Computed values

compound; space group; method; theoretical least direct gap [eV]
Fr₃SbTe₃; Pnma, No. 62; HSE06; 2.23
Ca3TeO6; Ia-3; HSE06; 3.54